| compound | symmetry | case | theory | remark | result | measured |
|---|---|---|---|---|---|---|
| Sc₂TaVAl₂As₂ | Pm | 1 + 1 superlattice | PET-MAD-S 1.6 (machine-learned potential) | - | formation energy -0.46 eV per atom | - |
| ZrNbHfCN₂ | P4/mmm | 1 + 1 superlattice | PBE | - | density 9.443 g/cm³; mean distance to the nearest neighbour 2.240 Å; lattice constant a 3.221 Å; lattice constant c 13.65 Å; mean distance from Nb to its 6 nearest neighbours 2.269 Å; mean distance from Zr to its 6 nearest neighbours 2.282 Å | - |
| CoNiPtCu₃ | P3m1 | 1 + 1 superlattice | r2SCAN | - | density of states within about 0.4 eV of the Fermi level 0.622 states/eV per atom; spin polarisation near the Fermi level -51.26 %; largest spin moment on one atom 1.969 μB | - |
| PbBi₂Te₄ | - | sheet, two layers, parallel, Te over a deeper Te | rev-vdW-DF2 | - | lattice constant a 4.453 Å; mean distance to the nearest neighbour 3.146 Å; height between the outermost atoms 25.47 Å; spacing of the two layers' centres 14.10 Å | - |
| TaMoN₂ | P6̄m2 | - | PBEsol | - | volume 10.3 Å³ per atom | - |
| VAsBr | - | sheet, two layers, turned 180°, As over a hollow | LDA | doubtful | work function 4.41 eV | - |
| Na₂Zn₃Te₄ | P4̄3m | - | LDA | - | electron effective mass 0.09 electron masses | - |
| HfGeSi | F222 | - | revPBE | - | formation energy -0.43 eV per atom | - |
| BP | - | sheet, two layers, turned 180°, B over B | GFN1-xTB (tight binding) | - | theoretical smallest direct gap 0.765 eV | - |
| AgCu₂Au | P3m1 | - | PET-OMAD-S (machine-learned potential) | - | formation energy 0.07 eV per atom | - |
| wurtzite AlSb | P6₃mc | - | HSE06 | - | theoretical band gap 1.60 eV | AlSb (phase not stated): band gap 1.6 eV (indirect, conduction minimum at X) |
| WSeTe | - | sheet, two layers, turned 180°, Se over a hollow | rVV10 | doubtful | electron affinity 3.45 eV | - |
| PtSSe | - | sheet, two layers, parallel, S over S | HSE06 | doubtful | ionization energy 5.06 eV | - |
| Fe₂Ni₂Co | P4/n | 2 + 2 superlattice | PBEsol | - | volume 10.8 Å³ per atom | - |
| CoAgCu2 | I4/mmm | - | SevenNet-0 (machine-learned potential) | not the ground state; doubtful: it relaxed to a cell whose proportions differ from the given one's by over 8% | elastic constant C44 47.55 GPa; highest zone-centre vibration of the computed cell 199.6 cm⁻¹ | - |
| Cu₂ScAlO₄ | P3̄m1 | 1 + 1 superlattice | HSE06 | - | theoretical band gap 3.48 eV | - |